Calculated properties

YPt2Au3 in Imm2, No. 44 by r2SCAN meta-GGA => calculated band gap with spin-orbit coupling 0.00 eV
CsCl-type TmAu in Pm-3m, No. 221 by r2SCAN meta-GGA => interband ε2 (0.5 eV) 40, interband ε2 (0.75 eV) 43, interband ε2 (1 eV) 40, interband ε2 (1.25 eV) 16, interband ε2 (1.5 eV) 7.5, interband ε2 (2 eV) 4.6
MgInCrO4 in P4122, No. 91 by r2SCAN+U => electrons per atom (filled shells, In 5s) 0.5, band centre from the valence band top (filled shells, In 5s) -5.26 eV, electrons per atom (filled shells, In 5p) 0.7, band centre from the valence band top (filled shells, In 5p) -3.85 eV, electrons per atom (filled shells, Cr 3d) 4.1, band centre from the valence band top (filled shells, Cr 3d) -1.81 eV
Sc4IrTe in Pnma, No. 62 by r2SCAN meta-GGA => mean Bader charge (Sc) 1.31 e, mean Bader charge (Ir) -3.41 e, mean Bader charge (Te) -1.84 e